DFT results

formula & symmetry & case & method & remark & result \\
\hline
CGaMnNb & P-6m2 & - & MACE-MPA-0 (machine-learned potential) & - & lowest zone-center optical phonon frequency (negative if imaginary) 78.89 cm⁻¹ \\
KYIn2I6 & R3 & - & SevenNet-l3i5 (machine-learned potential) & - & lowest zone-center optical phonon frequency (negative if imaginary) 19.20 cm⁻¹ \\
AgAl$_4$Cu$_2$Ir & P3m1 & - & MACE-MPA-0 (machine-learned potential) & - & lowest zone-center optical phonon frequency (negative if imaginary) 59.39 cm⁻¹ \\
AlCdGaSe$_3$Te & P1 & - & PET-MAD-S 1.6 (machine-learned potential) & - & lowest zone-center optical phonon frequency (negative if imaginary) 59.66 cm⁻¹ \\
CmPt$_2$ & Fd-3m & at a pressure of 12 GPa & DFT-LDA & - & lowest zone-center optical phonon frequency (negative if imaginary) 46.44 cm⁻¹ \\
Al$_5$BP$_6$ & C2/m & - & SevenNet-0 (machine-learned potential) & - & lowest zone-center optical phonon frequency (negative if imaginary) -308.6 cm⁻¹ \\
BaTiP2 & R-3m & - & PET-OMat-S (machine-learned potential) & - & lowest zone-center optical phonon frequency (negative if imaginary) 107.0 cm⁻¹ \\
Cd$_2$Mg$_4$Se$_3$Te$_3$ & P3m1 & - & DFT (PBEsol) & - & lowest zone-center optical phonon frequency (negative if imaginary) 20.74 cm⁻¹ \\
HfZrPtSe6 & Cm & - & rVV10 & - & lowest zone-center optical phonon frequency (negative if imaginary) 45.31 cm⁻¹ \\
Y3In4Al2 & C2/m & - & DFT (PBEsol) & - & lowest zone-center optical phonon frequency (negative if imaginary) 46.50 cm⁻¹ \\
Ga$_5$LaNi & P4/mmm & - & DFT (r2SCAN) & - & lowest zone-center optical phonon frequency (negative if imaginary) 12.74 cm⁻¹ \\
Co$_5$GePb & P4/mmm & - & HSEsol & doubtful & lowest zone-center optical phonon frequency (negative if imaginary) -366.4 cm⁻¹ \\
Ir3Ni5 & Cmmm & - & MACE-MPA-0 (machine-learned potential) & - & lowest zone-center optical phonon frequency (negative if imaginary) 87.76 cm⁻¹ \\
SrCa2N2 & P-3m1 & - & DFT (PBEsol) & - & lowest zone-center optical phonon frequency (negative if imaginary) 81.52 cm⁻¹; mean high-frequency relative permittivity 6.177; orientationally averaged refractive index in the long-wavelength limit 2.485 \\
AgNiSn$_6$ & R-3 & - & DFT (PBEsol) & - & lowest zone-center optical phonon frequency (negative if imaginary) 32.60 cm⁻¹ \\
Cd$_5$Hg$_2$S$_7$ & I-4m2 & - & DFT-LDA & - & lowest zone-center optical phonon frequency (negative if imaginary) 18.28 cm⁻¹ \\
GeHg$_2$P$_4$Pb & I-4 & - & SevenNet-0 (machine-learned potential) & - & lowest zone-center optical phonon frequency (negative if imaginary) 37.11 cm⁻¹ \\
Ca$_4$GeIr$_4$Si$_3$ & R3 & - & MACE-MPA-0 (machine-learned potential) & - & lowest zone-center optical phonon frequency (negative if imaginary) 40.95 cm⁻¹ \\
C$_2$H$_5$Cl & P2$_1$/c & at a pressure of 1 GPa & r²SCAN+D3(BJ) & - & lowest zone-center optical phonon frequency (negative if imaginary) 33.63 cm⁻¹ \\
Co$_2$InY$_2$ & P4/mbm & - & DFT (PBEsol) & - & lowest zone-center optical phonon frequency (negative if imaginary) 85.20 cm⁻¹ \\
AuPd$_4$ & I4/mmm & - & EAM (force field) & - & lowest zone-center optical phonon frequency (negative if imaginary) 64.48 cm⁻¹ \\
B$_4$CCl$_6$O & R3m & at a pressure of 1 GPa & r²SCAN+D3(BJ) & - & lowest zone-center optical phonon frequency (negative if imaginary) 38.63 cm⁻¹ \\
Br$_3$HgK & Pm-3m & - & PET-OMAD-S (machine-learned potential) & - & lowest zone-center optical phonon frequency (negative if imaginary) -32.23 cm⁻¹ \\
CaTiGe2O7 & C2 & - & MACE-MPA-0 (machine-learned potential) & - & lowest zone-center optical phonon frequency (negative if imaginary) 17.73 cm⁻¹ \\